Calculated properties

## surface-hydroxylated m-HfO₂(001) (7.6 OH_br/nm²), surface Hf atom (bonded to 6 O, and to O of the adsorbate; 1.1 Å below the adsorbate-free surface's top heavy atom) beside intact adsorbed acetic acid, surface coverage 0.95 nm⁻²
r2SCAN+rVV10 results
remark: at best metastable, as a reacted form is lower
shortest bond length Hf-O: 1.99 Å
longest bond length Hf-O: 2.24 Å
bond length Hf-O (to the adsorbate): 2.29 Å